Calculated properties

An O atom (bonded to 1 In and 2 Ga; 3.36 Å from the defect) at interstitial H (charge +1; as a hydroxyl; nearest metals Ga at 2.5 Å, In at 2.6 Å, In at 2.9 Å, Ga at 3.1 Å and Ga at 3.2 Å) in amorphous In-Ga-O with In:Ga = 1:1 was studied in r²SCAN (remark: not checked against measurements; a learned potential made the glass; without the cell's charged background, about 0.2 eV higher per unit of positive charge; with the core hole its sign may differ), where its initial-state O 1s binding-energy shift (relative to its element's mean in the defect-free film) equals -0.30 eV and its initial-state O 1s binding-energy shift (relative to the same atom without the defect) equals 0.14 eV.
An O atom (bonded to 1 Ga and 3 Zn; to 1 Ga and 2 Zn without the defect; 2.63 Å from the defect) at interstitial H (charge -1; as a hydroxyl; nearest metals Zn at 2.2 Å, Zn at 2.3 Å, Ga at 2.4 Å, Ga at 2.5 Å and Zn at 2.6 Å) in amorphous Ga-Zn oxide (Ga:Zn = 1:1) was studied in r²SCAN (remark: not checked against measurements; a learned potential made the glass; metals trap two of the electrons; includes a lasting rearrangement of the glass; without the cell's charged background, about 0.2 eV higher per unit of positive charge; with the core hole its sign may differ), where its initial-state O 1s binding-energy shift (relative to its element's mean in the defect-free film) equals -0.42 eV and its initial-state O 1s binding-energy shift (relative to the same atom without the defect) equals -0.34 eV.
An O atom (bonded to 1 In, 1 Ga and 1 Zn; 3.16 Å from the defect) at an O vacancy (charge 0; the missing O was bonded to 2 In and 2 Zn; nearest metals Zn at 1.8 Å, In at 1.9 Å, Zn at 2.1 Å, In at 2.4 Å and Ga at 3.4 Å) in amorphous oxide with a metal composition of In:Ga:Zn = 4:2:3 was studied in r²SCAN (remark: not checked against measurements; a learned potential made the glass; with the core hole its sign may differ), where its initial-state O 1s binding-energy shift (relative to its element's mean in the defect-free film) equals -0.25 eV and its initial-state O 1s binding-energy shift (relative to the same atom without the defect) equals 0.17 eV.
An O atom (bonded to 1 In and 3 Zn; 2.73 Å from the defect) at interstitial H (charge -1; as a hydroxyl; nearest metals Zn at 2.4 Å, In at 2.5 Å, Zn at 2.6 Å, In at 2.7 Å and Zn at 2.7 Å) in amorphous In-Zn-O with In:Zn = 1:2 was studied in r²SCAN (remark: not checked against measurements; a learned potential made the glass; it may ionize in a larger cell; metals trap two of the electrons, and in HSE06 such forms are almost never as stable as charge +1; without the cell's charged background, about 0.2 eV higher per unit of positive charge; with the core hole its sign may differ), where its initial-state O 1s binding-energy shift (relative to its element's mean in the defect-free film) equals -0.13 eV and its initial-state O 1s binding-energy shift (relative to the same atom without the defect) equals -0.20 eV.
An O atom (bonded to 3 In; 3.69 Å from the defect) at an O vacancy with one H 4.1 Å away (charge -1; as H on metal; the missing O was bonded to 3 In and 1 Ga; the metals nearest to the vacant site are In at 1.6 Å, In at 1.7 Å, In at 2.5 Å, In at 3.3 Å and In at 3.4 Å) in amorphous oxide with a metal composition of In:Ga:Zn = 4:1:1 was studied in r²SCAN (remark: not checked against measurements; a learned potential made the glass; it may ionize in a larger cell; metals trap two of the electrons, and in HSE06 such forms are almost never as stable as charge +1; without the cell's charged background, about 0.2 eV higher per unit of positive charge; with the core hole its sign may differ), where its initial-state O 1s binding-energy shift (relative to its element's mean in the defect-free film) equals -0.65 eV and its initial-state O 1s binding-energy shift (relative to the same atom without the defect) equals -0.22 eV.
An O atom (bonded to 3 Ga; 2.57 Å from the defect) at an O vacancy holding two H (charge 0; as two H on metals; the missing O was bonded to 3 Ga; nearest metals Ga at 1.8 Å, Ga at 1.9 Å, Ga at 2.0 Å, Ga at 2.8 Å and Ga at 3.2 Å) in amorphous Ga2O3 was studied in r²SCAN (remark: not checked against measurements; a learned potential made the glass; with the core hole its sign may differ), where its initial-state O 1s binding-energy shift (relative to its element's mean in the defect-free film) equals 0.26 eV and its initial-state O 1s binding-energy shift (relative to the same atom without the defect) equals -0.23 eV.
An O atom (bonded to 2 In and 1 Ga; 2.98 Å from the defect) at an O vacancy holding one H (charge +1; as H on metal; the missing O was bonded to 1 In and 2 Ga; nearest metals Ga at 1.9 Å, Ga at 2.5 Å, In at 2.6 Å, In at 2.9 Å and Ga at 3.6 Å) in amorphous In-Ga-O with In:Ga = 2:1 was studied in r²SCAN (remark: not checked against measurements; a learned potential made the glass; without the cell's charged background, about 0.2 eV higher per unit of positive charge; with the core hole its sign may differ), where its initial-state O 1s binding-energy shift (relative to its element's mean in the defect-free film) equals -0.04 eV and its initial-state O 1s binding-energy shift (relative to the same atom without the defect) equals -0.05 eV.
Within r²SCAN, an O atom (bonded to 3 In and 1 Zn; 2.47 Å from the defect) at an O vacancy holding one H (charge +1; as H on metal; the missing O was bonded to 3 In; nearest metals In at 2.0 Å, In at 2.0 Å, In at 2.2 Å, Zn at 3.3 Å and In at 3.6 Å) in amorphous In-Zn-O with In:Zn = 5:1 (remark: not checked against measurements; a learned potential made the glass; without the cell's charged background, about 0.2 eV higher per unit of positive charge; with the core hole its sign may differ) is found to have an initial-state O 1s binding-energy shift (relative to its element's mean in the defect-free film) of 0.67 eV and an initial-state O 1s binding-energy shift (relative to the same atom without the defect) of 0.46 eV.
An O atom (bonded to 2 Ga and 1 Zn; 3.09 Å from the defect) at interstitial H (charge -1; as a hydroxyl; nearest metals Zn at 2.5 Å, Zn at 2.5 Å, Ga at 2.6 Å, Ga at 2.6 Å and Ga at 2.9 Å) in amorphous oxide with a metal composition of In:Ga:Zn = 1:2:1 was studied in r²SCAN (remark: not checked against measurements; a learned potential made the glass; metals trap two of the electrons, and in HSE06 such forms are almost never as stable as charge +1; includes a lasting rearrangement of the glass; without the cell's charged background, about 0.2 eV higher per unit of positive charge; with the core hole its sign may differ), where its initial-state O 1s binding-energy shift (relative to its element's mean in the defect-free film) equals 0.06 eV and its initial-state O 1s binding-energy shift (relative to the same atom without the defect) equals -0.14 eV.
An O atom (bonded to 3 In and 1 Zn; 3.52 Å from the defect) at interstitial H (charge -1; as a hydroxyl; nearest metals Zn at 2.4 Å, In at 2.6 Å, Ga at 2.6 Å, In at 2.7 Å and In at 2.9 Å) in amorphous In-Ga-Zn oxide (In:Ga:Zn = 3:1:1) was studied in r²SCAN (remark: not checked against measurements; a learned potential made the glass; metals trap two of the electrons, and in HSE06 such forms are almost never as stable as charge +1; includes a lasting rearrangement of the glass; without the cell's charged background, about 0.2 eV higher per unit of positive charge; with the core hole its sign may differ), where its initial-state O 1s binding-energy shift (relative to its element's mean in the defect-free film) equals -0.07 eV and its initial-state O 1s binding-energy shift (relative to the same atom without the defect) equals 0.14 eV.
Within r²SCAN, an O atom (bonded to 1 In and 2 Ga; to 1 In and 3 Ga without the defect; 2.66 Å from the defect) at an O vacancy holding one H (charge -1; as H on metal; the missing O was bonded to 3 Ga; nearest metals Ga at 2.0 Å, Ga at 2.2 Å, Ga at 2.2 Å, Ga at 3.4 Å and In at 3.5 Å) in amorphous In-Ga oxide (In:Ga = 1:5) (remark: not checked against measurements; a learned potential made the glass; it may ionize in a larger cell; metals trap two of the electrons, and in HSE06 such forms are almost never as stable as charge +1; without the cell's charged background, about 0.2 eV higher per unit of positive charge; with the core hole its sign may differ) is found to have an initial-state O 1s binding-energy shift (relative to its element's mean in the defect-free film) of -0.04 eV and an initial-state O 1s binding-energy shift (relative to the same atom without the defect) of -0.32 eV.
An O atom (bonded to 4 Zn; 2.55 Å from the defect) at an O vacancy with one H 2.2 Å away (charge -1; as H on metal; the missing O was bonded to 2 In and 1 Zn; the metals nearest to the vacant site are Zn at 1.7 Å, In at 1.7 Å, In at 1.9 Å, Zn at 3.1 Å and Zn at 3.5 Å) in amorphous In-Zn-O with In:Zn = 1:1 was studied in r²SCAN (remark: not checked against measurements; a learned potential made the glass; it may ionize in a larger cell; metals trap two of the electrons, and in HSE06 such forms are almost never as stable as charge +1; without the cell's charged background, about 0.2 eV higher per unit of positive charge; with the core hole its sign may differ), where its initial-state O 1s binding-energy shift (relative to its element's mean in the defect-free film) equals 0.32 eV and its initial-state O 1s binding-energy shift (relative to the same atom without the defect) equals -0.07 eV.
Within r²SCAN, an O atom (bonded to 1 In, 1 Ga and 2 Zn; 2.90 Å from the defect) at interstitial H (charge -1; as H on metal; nearest metals Zn at 1.7 Å, In at 1.9 Å, Zn at 2.9 Å, Zn at 3.4 Å and Ga at 3.5 Å) in amorphous oxide with a metal composition of In:Ga:Zn = 2:1:3 (remark: not checked against measurements; a learned potential made the glass; usually not the lowest form at this charge; includes a lasting rearrangement of the glass; without the cell's charged background, about 0.2 eV higher per unit of positive charge; with the core hole its sign may differ) is found to have an initial-state O 1s binding-energy shift (relative to its element's mean in the defect-free film) of 0.72 eV and an initial-state O 1s binding-energy shift (relative to the same atom without the defect) of 0.09 eV.
An O atom (bonded to 2 In and 1 Zn; to 2 In and 2 Zn without the defect; 3.57 Å from the defect) at an O vacancy with one H 2.6 Å away (charge -1; as H on metal; the missing O was bonded to 2 In and 2 Zn; the metals nearest to the vacant site are Zn at 1.6 Å, In at 1.9 Å, In at 2.1 Å, Zn at 2.5 Å and Zn at 3.5 Å) in amorphous In-Ga-Zn oxide (In:Ga:Zn = 2:1:1) was studied in r²SCAN (remark: not checked against measurements; a learned potential made the glass; metals trap two of the electrons, and in HSE06 such forms are almost never as stable as charge +1; without the cell's charged background, about 0.2 eV higher per unit of positive charge; with the core hole its sign may differ), where its initial-state O 1s binding-energy shift (relative to its element's mean in the defect-free film) equals -0.49 eV and its initial-state O 1s binding-energy shift (relative to the same atom without the defect) equals -0.39 eV.
An O atom (neighbours Zn at 1.95 Å (which has 4 O), Zn at 1.97 Å (4 O), In at 2.14 Å (5 O), In at 2.28 Å (4 O); 3.15 Å from the defect) at an O vacancy (charge 0; the missing O was bonded to 3 In and 1 Zn; nearest metals In at 2.0 Å, Zn at 2.4 Å, In at 2.5 Å, In at 2.5 Å and In at 3.0 Å) in amorphous oxide with a metal composition of In:Ga:Zn = 1:3:6 was studied in r²SCAN (remark: not checked against measurements; a learned potential made the glass; it may ionize in a larger cell; with the core hole its sign may differ), where its initial-state O 1s binding-energy shift (relative to its element's mean in the defect-free film) equals 0.03 eV and its initial-state O 1s binding-energy shift (relative to the same atom without the defect) equals -0.41 eV.
Within r²SCAN, an O atom (bonded to 2 Ga and 2 Zn; to 1 Ga and 2 Zn without the defect; 3.75 Å from the defect) at an O vacancy (charge +2; the missing O was bonded to 1 Ga and 2 Zn; nearest metals Ga at 1.9 Å, Zn at 2.6 Å, Zn at 3.0 Å, Ga at 3.0 Å and Zn at 3.6 Å) in amorphous Ga-Zn-O with Ga:Zn = 1:2 (remark: not checked against measurements; a learned potential made the glass; without the cell's charged background, about 0.2 eV higher per unit of positive charge; with the core hole its sign may differ) is found to have an initial-state O 1s binding-energy shift (relative to its element's mean in the defect-free film) of 0.40 eV and an initial-state O 1s binding-energy shift (relative to the same atom without the defect) of 0.54 eV.